First-principles data

2H-molybdenum(IV) telluride, Ni_i by DD-RSH-CAM (remark: a lower state may be missing; this method missed its lab check on levels) → ZPL position for hole capture by a center of charge +1 0.59 eV, relaxation energy E_rel (hole capture, initial charge +1) 0.62 eV
ordered In0.125Al0.875N (space group Cm, no. 8), Au_In, an ordered alloy by hybrid DFT (HSE06) → E_ZPL (electron capture, initial charge 0) 2.53 eV, relaxation energy for electron capture in charge state 0 0.60 eV, ⟨ħω⟩ (e⁻ capture, initial q = 0) 75 meV, classical activation energy for non-radiative electron capture by a centre of charge 0 1.57 eV, PL peak position for radiative electron capture by the 0 charge state 1.94 eV, FWHM at 300 K of the luminescence from electron capture by a centre of charge 0 0.53 eV
α-diarsenic triselenide, Cr_i by hybrid DFT (HSE06) (remark: a lower state may be missing; this method missed its lab check on levels) → ZPL position for hole capture by a center of charge +1 1.27 eV, relaxation energy E_rel (hole capture, initial charge +1) 0.19 eV, mean energy of the phonons coupled to hole capture by a centre of charge +1 17 meV, lower bound on the electron–phonon coupling strength (Huang–Rhys S) for hole capture at defect charge +1 11.3, classical barrier for nonradiative hole capture in charge state +1 1.51 eV, PL band maximum ħω_max for radiative capture of a VBM hole in charge state +1 1.08 eV
ordered AlSb0.125As0.875 (space group F-43m, no. 216), Hf_Al, an ordered alloy, on the 16e site with 4 As neighbours at a mean 2.48 Å by r²SCAN with HSE06 band edges + a polaron self-interaction correction (remark: this method missed its lab check on levels) → ZPL position for hole capture by a center of charge 0 1.36 eV, relaxation energy E_rel (hole capture, initial charge 0) 0.09 eV, PL band width W(300 K) for hole capture by the 0 state 0.16 eV